Crystal & Symmetry & System & Theory & Result \\
\hline
Ac$_6$TcO$_{12}$ & R-3 & - & r2SCAN meta-GGA & effective mass of electrons 16.00 mₑ \\
KH3Se2O8 & P21/c & - & r2SCAN meta-GGA & NN H–O separation 1.00 Å; NN Se–O separation 1.60 Å; NN K–O separation 2.78 Å \\
Sn4GeTe5 & I4 & - & r²SCAN+rVV10 & Te 5s orbital occupancy per atom 1.8; centroid of the occupied Te 5s PDOS (E$_{VBM}$ = 0) -11.63 eV; Te 5p orbital occupancy per atom 4.3; centroid of the occupied Te 5p PDOS (E$_{VBM}$ = 0) -3.17 eV \\
NaCa$_5$O$_6$ & C2/m & - & r2SCAN meta-GGA & magnetization 0.070 T; DOS spin polarization at E$_F$ -91 % \\
CaAl$_2$O(BO$_3$)$_2$ & R-3c & - & GW (G0W0 from r²SCAN) & calculated band gap 8.33 eV \\
Eu2P3N7 & P-421m & - & HSE06 hybrid DFT & calculated band gap 1.88 eV \\
BiCu$_2$InSe$_4$ & I-42m & - & r²SCAN+rVV10 shifted to the HSE06 gap & calculated absorption onset relative to the band gap 0.37 eV; direct absorption edge (α = 10 μm⁻¹) 1.90 eV; 589 nm absorption coefficient due to k-conserving transitions 16 per μm; theoretical maximum power conversion efficiency of a 0.5 μm thick solar cell from direct absorption 21.2 % \\
Er$_2$Zn$_{17}$ & R-3m & - & r2SCAN meta-GGA & L* 82; a* 1; color parameter b* -6; C*$_{ab}$ 6 \\
Fe2Pt9Zn & P4/mmm & - & r2SCAN meta-GGA & magnitude of m$_s$(Fe) with SOC 3.57 Bohr magnetons \\
La2GeS5 & P21/c & - & HSE06 hybrid DFT & calculated band gap 3.02 eV \\
Ba$_2$Pd$_3$Ga & Cmcm & - & r2SCAN meta-GGA & maximum ρλ over the transport axes 117 ×10⁻¹⁶ Ω m² \\
Pd3Zn2 & P4/mmm & - & r2SCAN meta-GGA & average Pd Bader charge -0.33 e; average Zn Bader charge 0.49 e \\
KMnCl$_3$·2H$_2$O & P-1 & - & r²SCAN+U & opposite-spin valence band edge below the VBM 1.11 eV; energy separation between the spin-up and spin-down conduction band minima 0.36 eV \\
La$_4$Ni$_3$RuSi$_4$ & P-4m2 & - & r2SCAN meta-GGA & K$_0$ 54 GPa \\
tetragonal Bi2SnMg & I-42d & 119Sn Mössbauer spectrum & r²SCAN+rVV10 & δ$_{IS}$ (Sn, rel. to CaSnO$_3$ or SnO$_2$) 2.09 mm/s; nuclear quadrupole splitting of Sn -0.08 mm/s; EFG V$_{zz}$ (Sn) 0.91 ×10²¹ V/m²; EFG asymmetry parameter η at the Sn site 0.00 \\
NbCo$_2$Ir & P4/mmm & - & r2SCAN meta-GGA & imaginary part of the interband dielectric function at 0.5 eV 34; imaginary part of the interband dielectric function at 0.75 eV 23; imaginary part of the interband dielectric function at 1 eV 29; imaginary part of the interband dielectric function at 1.25 eV 31; imaginary part of the interband dielectric function at 1.5 eV 37; imaginary part of the interband dielectric function at 2 eV 50 \\
Ba$_2$MgIn$_3$Ge$_4$ & P-4m2 & - & r2SCAN meta-GGA & imaginary part of the interband dielectric function at 3 eV 19; imaginary part of the interband dielectric function at 5 eV 5.4 \\
Ag$_2$CuPuCl$_8$ & P-1 & - & r²SCAN+rVV10 & separation of the two highest valence bands in the VBM spin channel 0.13 eV \\
CsAgSiAs$_2$ & Cmme & - & r²SCAN+rVV10 & energy spacing of the two uppermost valence bands 0.34 eV \\
perovskite SrBiO$_3$ & - & - & r²SCAN shifted to the HSE06 gap & refractive index extrapolated to infinite wavelength 2.50; high-frequency dielectric constant 6.23; real refractive index (589 nm) 4.59; long-wavelength birefringence 0.054; birefringence at 589 nm 0.474; direct absorption edge (α = 1 μm⁻¹) 2.02 eV \\
Sc$_6$IrSb$_2$ & P-62m & - & r2SCAN meta-GGA & ω$_p$ 1.92 eV; rms band velocity at the Fermi level 2.46 ×10⁵ m/s; resistivity–mean free path product (ρλ) 34.4 ×10⁻¹⁶ Ω m²; lowest plasma frequency ω$_p$ 1.39 eV; plasma frequency along the direction where it is highest 2.69 eV; ρ × λ (best axis) 17.9 ×10⁻¹⁶ Ω m² \\
C$_{15}$H$_6$F$_4$INO & P2$_1$ & - & r²SCAN+rVV10 shifted to the HSE06 gap & refractive index extrapolated to infinite wavelength 1.87; high-frequency dielectric constant 3.49; real refractive index (589 nm) 1.94; long-wavelength birefringence 0.247; birefringence at 589 nm 0.285; constringence 15 \\
Na5InCl6 & C2/m & - & r²SCAN+rVV10 & EFG V$_{zz}$ (In) 0.91 ×10²¹ V/m²; EFG asymmetry parameter η at the In site 0.44; In quadrupolar coupling magnitude 17.0 MHz; position of the highest-frequency peak in the indium NQR spectrum 2.79 MHz \\
GaAsO$_4$ & I4$_1$md & - & r2SCAN meta-GGA & As 4p orbital occupancy per atom 1.2; centroid of the occupied As 4p PDOS (E$_{VBM}$ = 0) -6.09 eV; O 2p orbital occupancy per atom 4.9; centroid of the occupied O 2p PDOS (E$_{VBM}$ = 0) -3.22 eV \\